Calculated properties

monoclinic Ba₇Mg(O₂)₈ [Cm, monoclinic], non-spin-polarized | PBE0 | formation energy per atom -1.82 eV/atom
orthorhombic scandium selenide (Sc₂Se₃) [Fddd, orthorhombic] | DFT-HSE06 | formation energy per atom -1.94 eV/atom
TiVO4 [C2221] | DFT-HSE06 | formation energy per atom -2.88 eV/atom
orthorhombic ZrPtGa intermetallic [Pnma, orthorhombic] | DFT-r2SCAN | formation energy per atom -1.04 eV/atom